UVB4 (Pbam) by r2SCAN → ΔE_f -0.7 eV/atom
Sm4N2S3 (C2/m) by r2SCAN+rVV10 → ΔE_f -2.2 eV/atom
barite-type rubidium perchlorate by HSE06 → ΔE_f -0.6 eV/atom; vs observed: formation enthalpy -103.87 kcal/mol, or -0.75071 eV/atom (298 K)
K2CuCl4·2H2O (P4_2/mnm) by r2SCAN+rVV10 → ΔE_f -1.4 eV/atom; vs observed: formation enthalpy -1697 kJ/mol for K2CuCl4(H2O)2 (single crystal, 298.15 K)
CrRe2O6 (P42/mnm) by r2SCAN → ΔE_f -1.9 eV/atom
ZrFeCo2 (Fm-3m) by r2SCAN → ΔE_f -0.2 eV/atom
silver monoiodide (AgI) (P-3m1) by r2SCAN+rVV10 → ΔE_f -0.3 eV/atom; vs observed: AgI (iodargyrite, P63mc): formation enthalpy -61.8 kJ/mol (298 K)
K2WTcO6 (P4/mmm) by HSE06 → ΔE_f -2.0 eV/atom